Task: estimate the RPBE on r²SCAN+rVV10 geometries result for a short-circuited TiN(111)/Al0.67Sc0.33N(0001)/TiN(111) capacitor with a wurtzite film and Ti-terminated electrodes (8 cation planes thick, ordered alloy with zigzag chains of the rarer cation, rock-salt TiN strained to fit the film, abrupt single-domain model, with 1 N removed and 1 O added for each outermost cation at its top interface) (remark: not checked against measurements; the electrode is strained by up to 5.6%).
Answer: energy difference between polarization states (up minus down) -1.04 J m-2

Q: What does PBEsol with a finer k-mesh on r²SCAN+rVV10 geometries give for a ferroelectric Pca2_1 Hf0.5Zr0.5O2(001) film sandwiched between Ti-terminated TiN(111) electrodes under short-circuit conditions (8 cation planes thick, ordered alloy, rock-salt TiN strained to fit the film, single domain, polarization counted from cubic fluorite, with Ga in place of all the outermost cations and 1/2 O removed for each outermost cation at its top interface) (remark: not checked against measurements; an interface reacted)?
A: The energy difference between polarization states (up minus down) is -0.76 J m-2.

Q: What does spin-polarized r²SCAN+rVV10 on geometries relaxed without spin give for a short-circuited Pt(111)/wurtzite Al0.67Sc0.33N(0001)/Pt(111) capacitor (8 cation planes thick, ordered alloy with zigzag chains of the rarer cation, fcc Pt strained to fit the film, abrupt single-domain model, with Ti in place of the metal of the electrode's first plane at its top interface) (remark: not checked against measurements; an electrode reconstructed)?
A: The energy difference between polarization states (up minus down) is 2.85 J m-2.

Q: What does PBEsol with a finer k-mesh on r²SCAN+rVV10 geometries give for a shorted capacitor of wurtzite Al0.67Sc0.33N (0001) on Pt(111) and under Nb-ended NbN(111) (8 cation planes thick, ordered alloy with zigzag chains of the rarer cation, fcc Pt and rock-salt NbN strained to fit the film, abrupt single-domain model) (remark: not checked against measurements; the top electrode is strained by up to 5.0%)?
A: The energy difference between polarization states (up minus down) is 2.31 J m-2.

Task: estimate the spin-polarized r²SCAN+rVV10 on geometries relaxed without spin result for a shorted capacitor of polar (Pca21) Hf0.5Zr0.5O2 (001) on Ti-ended TiN(111) and under Al(111) (8 cation planes thick, ordered alloy, rock-salt TiN and fcc Al strained to fit the film, abrupt single-domain model, polarization counted from cubic fluorite) (remark: not checked against measurements; the top electrode is strained by up to 6.9%; an electrode reconstructed).
Answer: energy difference between polarization states (up minus down) -0.45 J m-2